1. PdAuAgCu (I-4m2): HSE06 hybrid DFT calculated Eg 0.0 eV